Simulation summary

Q: What does r2SCAN+rVV10 give for a stack of MoSe2, MoSe2 and WSe2 (bottom to top) in AbA CaC BcB stacking (sites lettered from the bottom, anions in capitals, strained to a common lattice) (remark: not checked against measurements)?
A: The layer 2 character of the conduction-band minimum (bottom layer = 1) is 58 % and the layer 3 character of the conduction-band minimum (bottom layer = 1) is 11 %.